compound	symmetry	system	functional	elastic strain energy [meV atom⁻¹]	uniaxial tensile stress (negative in compression) [GPa]
IrSi₂	Fm-3m	-1.2% uniaxial strain along [001]	PET-OMAD-S (machine-learned potential)	0.491	-0.948